DFT results

monoclinic HfO2 (P21/c), Si on Hf's site next to Si on Hf's site, net spin 1 μB at charge -1 and 0 μB at charge -2 by HISS (remark: one charge is never the lowest (negative U)) → mass-weighted displacement ΔQ between charge states -1 and -2 2.24 amu^½ Å, maximum atomic displacement between charge states -1 and -2 0.19 Å
alpha-quartz silicon(IV) oxide, defect pair of an oxygen monovacancy and fluorine substituting for oxygen, N↑ − N↓ equivalent to 0 μB at q = +1 and 1 μB at q = 0 by r2SCAN → mass-weighted displacement ΔQ between charge states +1 and 0 4.68 amu^½ Å, maximum atomic displacement between charge states +1 and 0 0.75 Å